Simulation summary

When Al2S3 (wurtzite) is measured, the band gap is 4.1 eV (298 K). rVV10 predicts that Al2S3 (Cm) has a calculated electronic band gap of 2.0 eV.

r²SCAN gives In4GeS3 (I4/mmm) (uniaxially strained by +1% along [100]) a calculated electronic band gap of 0.0 eV.